Calculated properties

GGA-PBEsol gives tetragonal ZnAu2GeSe4 [I-4] a maximum phonon frequency at Γ (simulation cell) of 243.6 cm^-1. OFR2 gives cubic PdSi2 (palladium silicide) [Fm-3m] an atomic volume of 15.9 Å³ per atom. GGA-PBEsol predicts that Cu2Te2Se [R-3m] (remark: without LO-TO splitting) has an ω_max(Γ) of 162 cm^-1. r²SCAN gives BaLi2AlS4 [I222] (on the lattice of BaAg2AlS4) (remark: doubtful) an electron-phonon coupling strength λ of 0.850 and a mean free path of electrons at 300 K of 1.575 nm. BEEF-vdW gives monoclinic ordered Mg0.8Zn0.2S0.4Te0.4Se0.2 [Cm] a theoretical bandgap of 1.92 eV. r²SCAN predicts that monoclinic intermetallic Nb8Ag3Pd [C2/m] has a density of states within about 0.4 eV of the Fermi energy of 0.629 states/eV per atom, a maximum phonon frequency at Γ (simulation cell) of 246.1 cm^-1 and an energy relative to the composition-weighted average of Nb2Pd and Nb2Ag in their Fmmm forms of -1.555 meV/atom. PET-MAD-S 1.6 (machine-learned potential) gives tetragonal intermetallic YZr2Rh2Pt [I4/mmm] a Debye temperature (elastic) of 220.1 K. HSE predicts that orthorhombic CuSi (copper silicide) [Immm] (at 2.5 GPa) has an atomic volume of 13.8 Å³ per atom. GGA-PBEsol gives orthorhombic ordered Sc0.5Al0.5N [Pmc21] (+1.5% uniaxial strain along [010]) a strain energy Es of 0.950 meV/atom and a longitudinal stress in uniaxial tension (+) or compression (−) of 1.713 GPa. vdW-DF gives rhombohedral Cd2Zn5Te7 (cadmium zinc telluride) [R3m] a theoretical bandgap of 0.57 eV. DFT-LDA gives monoclinic ordered AgAlS0.5Se1.5 [C2] an effective mass of electrons of 0.14 m₀. GGA-PBEsol predicts that TaV4W [F-43m] (remark: without LO-TO splitting) has an ω_max(Γ) of 422 cm^-1. r²SCAN gives rhombohedral intermetallic CaAgZn2 [R-3m] a density of states within about 0.2 eV of the Fermi energy of 0.429 states/eV per atom, an avg. Fermi velocity vF of 8.136 10⁵ m/s, a direction-averaged ωp of 6.453 eV, an in-plane Drude plasma frequency of 7.147 eV, a ħω_p,c of 4.774 eV and a bulk resistivity × MFP, directional mean of 11.36 10⁻¹⁶ Ω m². GGA-PBEsol gives hexagonal TiGaB (titanium gallium boride) [P-6m2] (+1% biaxial strain in the (0001) plane) a density of states within about 0.2 eV of the Fermi energy of 0.169 states/eV per atom, an avg. Fermi velocity vF of 3.274 10⁵ m/s, a strain energy Es of 3.219 meV/atom and an average in-plane stress (σxx + σyy)/2 (tensile > 0) of 4.201 GPa. r²SCAN gives rhombohedral ordered Hg0.75Zn0.25Se0.75Te0.25 [R3m] an atomic volume of 29.1 Å³ per atom. r²SCAN gives trigonal ordered Sn0.25Si0.75O2 [P3] a theoretical bandgap of 4.18 eV. GGA-PBEsol predicts that tetragonal Cu2CaSiS4 [I-42m] has a harmonic average of the effective mass of holes over crystal directions of 0.749 m₀, a Hill shear modulus of 16.13 GPa, a modulus of elasticity (Hill average) of 44.90 GPa, a single-crystal elastic constant C11 of 113.6 GPa and a single-crystal elastic constant C12 of 79.35 GPa. BEEF-vdW predicts that orthorhombic intermetallic MnCoNi4 [Pmm2] has a theoretical bandgap of 0.00 eV. SCAN gives tetragonal Fe3N2 (iron nitride) [I4/mmm] (remark: not the ground state; doubtful: the cells may be in different spin or electronic states, so their differences needn't come from the stated change) a density of states within about 0.4 eV of the Fermi energy of 0.869 states/eV per atom and a largest local magnetic moment (spin contribution) of 3.178 μB. mBJ gives tetragonal ordered Mg0.25Hg0.5Zn0.25Te [P-4m2] a theoretical bandgap of 1.17 eV. HSE gives tetragonal HgCu2I4 (+3% uniaxial strain along [001]) a ⟨ε⊥⟩ of -0.912 %. DFT-LDA predicts that monoclinic Rb2NaGaI4 (rubidium sodium gallium iodide) [P2/m] (at 1 GPa) has an atomic volume of 35.9 Å³ per atom. HSE gives AgRhSe2 [R3m] a theoretical minimum direct energy gap of 1.351 eV. SevenNet-l3i5 (machine-learned potential) gives orthorhombic ordered Al0.25In0.75O [Amm2] a bulk elastic modulus of 69 GPa.